With B3LYP-D4/C-PCM with 12 explicit outer waters, we obtain for aqueous [Ir(C2H7NO)(H2O)4]³⁺ (octahedral, singlet, ligand bound by 1 alcohol OH and 1 amine N, protonated at coordinated alcohol O; ligand, in any protonation state: ethanolamine) a mean bond length from Ir to the ligand's alcohol OH of 2.056 Å, a mean bond length from Ir to the ligand's amine N of 2.060 Å, a mean bond length from Ir to water of 2.080 Å, a number of hydrogen bonds donated to the outer waters of 11 and a number of hydrogen bonds accepted from the outer waters of 2.
Calculations on an O atom (neighbours Ga at 1.91 Å (which has 4 O), Zn at 1.96 Å (4 O), Zn at 2.11 Å (4 O), In at 2.20 Å (5 O); 2.18 Å from the defect) at an O vacancy (charge +2; the missing O was bonded to 3 Ga and 1 Zn; nearest metals Ga at 2.1 Å, Ga at 2.3 Å, Ga at 2.3 Å, Zn at 2.4 Å and Ga at 3.0 Å) in amorphous 1:3:2 indium-gallium-zinc oxide with r²SCAN (remark: not checked against measurements; a learned potential made the glass; without the cell's charged background, about 0.2 eV higher per unit of positive charge; with the core hole its sign may differ) yield an initial-state O 1s binding-energy shift (relative to its element's mean in the defect-free film) of 0.89 eV and an initial-state O 1s binding-energy shift (relative to the same atom without the defect) of 0.92 eV.
With PBEsol on r²SCAN+rVV10 geometries, we obtain for perovskite SrZrO3:(La,K) with 1 La and 1 K on the Sr sublattice, 8 formula units (lowest arrangement found, stress-free, space group Pm, pseudocubic axes a ≤ b ≤ c) (remark: not checked against measurements) a mean Born effective charge of K along a of 1.17 e, a mean Born effective charge of K along b of 1.24 e, a mean Born effective charge of K along c of 1.13 e, a mean Born effective charge of Zr along a of 5.92 e, a mean Born effective charge of Zr along b of 5.90 e and a mean Born effective charge of Zr along c of 5.91 e.
With LAK on r²SCAN geometries, we obtain for an O atom (bonded to 2 In and 1 Ga; 3.77 Å from the defect) at interstitial H (charge -1; as H on metal; nearest metals Ga at 1.5 Å, Ga at 1.7 Å, Ga at 2.9 Å, In at 3.0 Å and In at 3.3 Å) in amorphous In-Ga-O with In:Ga = 1:1 (remark: such values missed their lab check; a learned potential made the glass; usually not the lowest form at this charge) a quadrupole coupling C_Q of ¹⁷O of 6.14 MHz.